DFT results

compound  symmetry  case  theory  remark  result
Nb$_{5}$Co (131) surface  Cmmm  non-spin-polarized  r2SCAN  -  surface energy per unit area 2.29 J m⁻²
orthorhombic antiperovskite Sr$_{3}$SiO  -  -  r2SCAN+rVV10 for the defects, against the other code's G0W0 band edges  -  p-type limit of E$_{F}$ − E$_{V}$(G0W0) -0.17 eV
Zr$_{6}$TlB$_{10}$Bi  P3m1  -  r2SCAN+rVV10  -  theoretical electronic band gap 0.00 eV
Sc2Ge2O7  Fd-3m  -  HSE06  -  theoretical electronic band gap 5.63 eV
SnNbO$_{3}$F (100) surface  P2$_{1}$/c  -  r2SCAN+rVV10  -  E$_{vac}$ − E$_{VBM}$ 6.47 eV
Mn$_{3}$N  Cmmm  -  r2SCAN  -  calculated density 6.08 g/cm3; formation energy with respect to competing phases 7 meV/atom; cohesive energy 3.99 eV/atom; electronic density of states at the Fermi level N(E$_{F}$) 0.41 per eV per atom
ZrRh$_{3}$Au$_{2}$  P-3m1  compare: mixture  PBEsol  -  DFT energy gap at the PBEsol level 0.00 eV
Sc$_{2}$MgSb$_{2}$Te  Immm  -  r2SCAN  -  magnetic moment per atom 0.00 Bohr magnetons per atom
Ce$_{2}$Y$_{2}$FeCo$_{3}$Si$_{4}$  Cmm2  -  HSE06  -  theoretical electronic band gap 0.00 eV
WNi$_{9}$Pt$_{2}$  Immm  -  r2SCAN  -  cell volume per atom 11.8 Å^3/atom
Ta$_{2}$NbC$_{3}$  Cmcm  -  r2SCAN  -  elastic shear modulus 223 GPa; E-modulus 546 GPa
Rb$_{3}$GdSc$_{2}$O$_{6}$ (103) surface  I-42d  -  r2SCAN  -  surface energy per unit area 0.82 J m⁻²
Ni3Pt3GeSi2  P-62m  (20-21) surface, no spin  r2SCAN  -  work function φ 4.89 eV
La3Ni7Ge  Pn-3m  -  r2SCAN  the magnetic order is undecided  maximum magnetic moment on an individual atom 0.63 μB; magnetic polarization J 0.05 T; magnitude of the spin polarisation of the Fermi-level density of states 2 %
HfNiSi  Pnma  -  r2SCAN  -  magnetic moment per atom 0.00 Bohr magnetons per atom
ScZr$_{2}$C$_{2}$O$_{2}$  R-3m  -  r2SCAN  -  elastic shear modulus 91 GPa; E-modulus 237 GPa
MgNi$_{2}$H$_{3}$  Cmce  -  r2SCAN  -  calculated density 5.29 g/cm3; formation energy with respect to competing phases -23 meV/atom; cohesive energy 3.20 eV/atom; electronic density of states at the Fermi level N(E$_{F}$) 0.19 per eV per atom
Re$_{5}$CN$_{2}$  P6$_{3}$/mmc  -  r2SCAN  -  calculated density 18.26 g/cm3; cohesive energy 6.83 eV/atom; electronic density of states at the Fermi level N(E$_{F}$) 0.328 per eV per atom
SrLaSiO$_{3}$N (111) surface  Pnma  -  r2SCAN  -  surface energy per unit area 1.19 J m⁻²
Ba$_{7}$SrPb$_{6}$Ti$_{2}$O$_{24}$  R32  -  DD-r2SCANH with spin-orbit coupling  -  theoretical electronic band gap 2.32 eV
La2BeB7  Pmc21  (102) surface  r2SCAN  -  surface energy per unit area 1.81 J m⁻²
SrSnSe$_{2}$  Fd-3m  -  r2SCAN+rVV10  -  cell volume per atom 29.1 Å^3/atom
Cs$_{2}$VSbSeS$_{4}$  Pnma  -  r2SCAN+rVV10  -  formation enthalpy -1.05 eV/atom
LiLuO$_{2}$  I4$_{1}$/amd  -  r2SCAN  -  bulk elastic modulus 112 GPa